{"formula": "ordered TiS0.5Se0.5Te", "sg": "Pm", "xc": "rVV10", "K0 [GPa]": 34}